Computed values

Co6FeP4 (P-6m2), neutral P-site vacancy (6-fold site), 33-atom simulation cell | DFT-r2SCAN (remark: not the ground state) | average DOS within approximately ±0.4 eV of the Fermi level: 0.572 states/eV per atom | spin polarization near the Fermi level: -36.96 % | total spin moment m_s of the cell: 15.42 μ_B | maximum site-projected spin moment: 3.079 μ_B
MgZr3Pt2PdIn2 (Cm), neutral Zr vacancy (13-fold site), 27-atom cell | EV93 | average DOS within approximately ±0.4 eV of the Fermi level: 0.615 states/eV per atom
BaPdSn (P213), neutral H in an interstitial position, 24-atom simulation cell | vdW-DF3-opt2 | average DOS within approximately ±0.4 eV of the Fermi level: 0.423 states/eV per atom
Al2NiPd3Zr2 (P3m1) | DFT-PBEsol | average DOS within approximately ±0.4 eV of the Fermi level: 0.588 states/eV per atom
SrPb3V2O8 (Amm2) | r²SCAN-L | average DOS within approximately ±0.4 eV of the Fermi level: 0.262 states/eV per atom | spin polarization near the Fermi level: 92.89 % | maximum site-projected spin moment: 1.034 μ_B
Ca2CoGe4Ru3 (P-4m2), neutral Co on the Ru site (site 2 of 3), 30-atom simulation cell | DFT (LDA) | average DOS within approximately ±0.4 eV of the Fermi level: 0.570 states/eV per atom
N2SSnY4 (P-6m2) | DFT-HSE06 | average DOS within approximately ±0.4 eV of the Fermi level: 0.281 states/eV per atom
NbCo3Al2 (P4/mmm), Cd substituting for Al, 1 in 8 | DFT-r2SCAN | average DOS within approximately ±0.4 eV of the Fermi level: 0.607 states/eV per atom
Ag3Al4CuLa2 (C222) | DFT-HSE06 | average DOS within approximately ±0.4 eV of the Fermi level: 0.485 states/eV per atom
Al3Au8 (R-3c), Al-site Pb (site 3 of 3), 1 out of 12 | DFT-r2SCAN | average DOS within approximately ±0.4 eV of the Fermi level: 0.206 states/eV per atom
Ga3Ge2PtSr3 (P31m), neutral Sr-site vacancy, 27-atom simulation cell | HSE12s | average DOS within approximately ±0.4 eV of the Fermi level: 0.308 states/eV per atom
Rh3S8 (R-3), P substituting for S (4-fold site), 1 in 24 | DFT-HSE06 | average DOS within approximately ±0.4 eV of the Fermi level: 0.230 states/eV per atom
Ge13Sn (P1), Ge-site Ga (site 12 of 13), 1 out of 26 | GFN1-xTB (tight binding) | average DOS within approximately ±0.4 eV of the Fermi level: 0.162 states/eV per atom
InSb2Zr (Amm2), Zr-site Ti, 1 out of 6 | DFT-PBEsol | average DOS within approximately ±0.4 eV of the Fermi level: 0.388 states/eV per atom
Ag3GaSr (I4mm), neutral Ga-site vacancy, 25-atom simulation cell | DFT-r2SCAN | average DOS within approximately ±0.4 eV of the Fermi level: 0.372 states/eV per atom
AsCu4LaP2 (P4/nmm), neutral As-site vacancy, 32-atom simulation cell | DFT-r2SCAN | average DOS within approximately ±0.4 eV of the Fermi level: 0.203 states/eV per atom
AuCoLa6Rh2 (R3) | optB86b-vdW | average DOS within approximately ±0.4 eV of the Fermi level: 0.851 states/eV per atom
ZrRhGa (P-62m), Sc substituting for Zr, 16.7% Sc | MN15-L (remark: doubtful: the cell's symmetry or starting geometry may have kept it from a lower structure) | average DOS within approximately ±0.4 eV of the Fermi level: 0.606 states/eV per atom
Y2RuCoSi2 (P-4m2), neutral Si-on-Co antisite, 24-atom cell | HISS | average DOS within approximately ±0.4 eV of the Fermi level: 0.427 states/eV per atom
Ag4AlCu4 (Cm) | DFT-PBEsol | average DOS within approximately ±0.4 eV of the Fermi level: 0.310 states/eV per atom
Al4C5Zr2 (R-3m), Al-site Au (site 1 of 2), 1 out of 12 | DFT-PBEsol | average DOS within approximately ±0.4 eV of the Fermi level: 0.228 states/eV per atom
GaNi2Ti2 (P4/mbm), neutral Ti on the Ga site, 30-atom simulation cell | DFT-HSE06 | average DOS within approximately ±0.4 eV of the Fermi level: 0.521 states/eV per atom
HfTiNi2Cu2In2 (P-4m2), Tl substituting for In (site 1 of 2), 1 in 8 | DFT-PBEsol | average DOS within approximately ±0.4 eV of the Fermi level: 0.479 states/eV per atom
As2BiLa4Te (P2/m), neutral Bi on the Te site, 32-atom simulation cell | DFT (LDA) | average DOS within approximately ±0.4 eV of the Fermi level: 0.283 states/eV per atom
Ag2Mg3Rh (P-3m1) | DFT-PBEsol | average DOS within approximately ±0.4 eV of the Fermi level: 0.326 states/eV per atom
AlCN2Ti4 (P63/mmc), Al-site Pb, 25% Pb-doped | r²SCAN+SOC | average DOS within approximately ±0.4 eV of the Fermi level: 0.395 states/eV per atom
Cr2MnTi (F-43m), neutral Ti-site vacancy, 32-atom simulation cell | DFT-r2SCAN (remark: doubtful: the cells may be in different spin or electronic states, so their differences needn't come from the stated change) | average DOS within approximately ±0.4 eV of the Fermi level: 0.673 states/eV per atom | total spin moment m_s of the cell: 9.498 μ_B
Ba2Pd6SiP (R-3m) | HSE12s | average DOS within approximately ±0.4 eV of the Fermi level: 0.310 states/eV per atom
Al4Co2Ir (R-3m) | optB88-vdW | average DOS within approximately ±0.4 eV of the Fermi level: 0.576 states/eV per atom
GaNZr3 (Cmcm), N-site O, 1 out of 6 | DFT-r2SCAN | average DOS within approximately ±0.4 eV of the Fermi level: 0.535 states/eV per atom
CuMo9NiPt (P4mm), Mo-site W (next to 8 Mo and 4 Ni), 1 out of 36 | DFT-PBEsol | average DOS within approximately ±0.4 eV of the Fermi level: 0.763 states/eV per atom
Al3Ni2Ru2Ti (Cm), Ti-site Mo, 1 out of 4 | DFT (LDA) | average DOS within approximately ±0.4 eV of the Fermi level: 0.554 states/eV per atom